Computed values

r2SCAN+rVV10 predicts that the reaction SiH4(g) → SiH3* + H* (dissociative adsorption) at two top atoms that surface each other across a trough (bare Si and bare Si) on otherwise H-terminated Si(110) (1.25 nm² surface cell) (remark: this method missed its lab check on barriers; a barrierless path may exist) has an activation barrier (from the adsorbed state) of 0.15 eV, a transition-state energy (relative to the separated reactants) of -0.02 eV, a reverse barrier of 2.33 eV and an overall barrier (largest rise from any state to a later one) of 0.15 eV. rev-vdW-DF2//r2SCAN+rVV10 predicts that the etch step (*O)3SiF + PF5(g) → (*O)2SiF2 + *OPF4 (PF5 breaking the Si-O back bond) on noncrystalline SiO2 surface with 4.1 OH per 100 Å² (reacting Si: initial d(Si-F) = 1.56 Å, d(Si-O) = 1.61, 1.62, 1.63 Å, 1.61 Å bond broken, 1.45 nm² supercell) (remark: r2SCAN+rVV10 missed its lab check on barriers; one patch of a glass that a learned potential made; one site of one small amorphous model; the surface is metastable, as it has a lower form) has an activation barrier (from the adsorbed state) of 1.22 eV, a transition-state energy (relative to the separated reactants) of 0.61 eV, a reverse barrier of 0.69 eV and an overall barrier (largest rise from any state to a later one) of 1.22 eV. r2SCAN+rVV10 gives the reaction SnH4(g) → SnH3* + H* (dissociative adsorption) at neighbouring atoms of two dimers in one row (bare Ge and bare Ge) on clean Si(001)-(2×1) (2.36 nm² surface cell) (remark: this method missed its lab check on barriers; a barrierless path may exist; a state with two lone dangling bonds may have a lower, spin-polarized form) an activation barrier (from the adsorbed state) of 0.18 eV, a transition-state energy (relative to the separated reactants) of -0.40 eV and a reverse barrier of 1.50 eV. r2SCAN+rVV10 gives the reaction N-H* + MoCl5 → N-MoCl4* + HCl at a full inhibitor layer of 2,2,6,6-tetramethyl-3,5-heptanedione (enol) (bound by Hthd + NH2* → C11H19O2* + NH3; 1.7 per nm²) on amorphous Si3N4 with 4.3 NH2 and 4.3 NH per nm² (1.16 nm² cell) (remark: not checked against measurements; a higher saddle may lie on the way; from a constrained structure, not a true saddle; its edge-sharing tetrahedra may be unusually reactive; its electronic state is in doubt; one patch of a glass that a learned potential made; the slab has a lower form) an activation barrier (from the adsorbed state) of 1.70 eV. HSE06-D3(BJ)//r2SCAN+rVV10 gives the ligand transfer F* + SiCl4 → Cl* + SiFCl3, which hands Cl to a top Zr atom (originally bonded to 6 F) on β-ZrF4(100) (1.54 nm² cell) (remark: r2SCAN+rVV10 missed its lab check on barriers) an activation barrier (from the adsorbed state) of 0.88 eV, a transition-state energy (relative to the separated reactants) of 0.33 eV, a reverse barrier (from the adsorbed products) of 0.98 eV and an overall barrier (largest rise from any state to a later one, desorption included) of 0.88 eV. rev-vdW-DF2//r2SCAN+rVV10 predicts that the etch step PF3(g) → F (on 2 Hf) + PF2 (on 1 Hf and 1 O) (PF3 breaking its P-F bond) on m-HfO2(001), clean surface (1.06 nm² surface cell) (remark: not checked against measurements; the surface is metastable, as it has a lower form) has an activation barrier (from the adsorbed state) of 0.07 eV, a transition-state energy (relative to the separated reactants) of -0.59 eV, a reverse barrier of 2.19 eV and an overall barrier (largest rise from any state to a later one) of 0.07 eV. optB88-vdW//r2SCAN+rVV10 predicts that the reaction Ti(NMe2)4 → C8H23N4Ti* + H* (by C-H scission; Ti(NMe2)4 = tetrakis(dimethylamido)titanium) on Ru (0001), bare (1.01 nm² supercell) (remark: r2SCAN+rVV10 missed its lab check on barriers; crowded by its periodic images) has an activation barrier (from the adsorbed state) of 0.45 eV and a transition-state energy (relative to the separated reactants) of -2.53 eV. optB88-vdW//r2SCAN+rVV10 predicts that the reaction [C4H9S]* + Ru(EtCp)(dmpd) → dmpd* + [C4H9S]Ru(EtCp) (Ru(EtCp)(dmpd) = (2,4-dimethylpentadienyl)(ethylcyclopentadienyl)ruthenium) at a full inhibitor layer of butanethiol (bound by BuSH → C4H9S* + ½ H2; 5.6 per nm²), less one molecule per cell, on bare TiN(100) (1.78 nm² cell) (remark: not checked against measurements; from a constrained structure, not a true saddle; its electronic state is in doubt; the reference layer relaxed to a lower form) has an activation barrier (from the adsorbed state) of 5.86 eV. RPBE//r2SCAN+rVV10 gives the reaction SiMe3(NHSiMe3) → hmds* + H* (by N-H scission; SiMe3(NHSiMe3) = hexamethyldisilazane) on Mo (110), bare (1.12 nm² supercell) (remark: r2SCAN+rVV10 missed its lab check on barriers) an activation barrier (from the adsorbed state) of 0.87 eV and a transition-state energy (relative to the separated reactants) of 1.81 eV. HSE06-D3(BJ)//r2SCAN+rVV10 gives the etch step *AlBr + HBr(g) → *AlBr-Br + H (on 1 N) (HBr splitting its H-Br bond; once the site has reacted with 1 HBr) on clean AlN(10-10) (0.93 nm² surface cell) (remark: not checked against measurements; a barrierless path may exist) an activation barrier (from an intermediate) of 0.24 eV and a transition-state energy (relative to the separated reactants) of -0.83 eV. optB88-vdW//r2SCAN+rVV10 predicts that the reaction AlMe2(OiPr) → AlMe(OiPr)* + Me* (AlMe2(OiPr) = isopropoxodimethylaluminium) on W (110), bare (1.13 nm² supercell) (remark: r2SCAN+rVV10 missed its lab check on barriers; an unconfirmed saddle) has an activation barrier (from the adsorbed state) of 0.04 eV and a transition-state energy (relative to the separated reactants) of -2.54 eV. rev-vdW-DF2//r2SCAN+rVV10 gives the etch step (*C)3Si(OH) + HF(g) → (*C)3SiF + H2O(g) (HF replacing OH) on OH-functionalized (0001) surface of 4H-SiC (one Si–OH bond per top Si atom) (0.98 nm² surface cell) (remark: r2SCAN+rVV10 missed its lab check on barriers; on the hexagonally stacked one of this polytype's two terraces) an activation barrier (from the adsorbed state) of 1.52 eV, a transition-state energy (relative to the separated reactants) of 1.02 eV and a reverse barrier (from the adsorbed products) of 1.60 eV.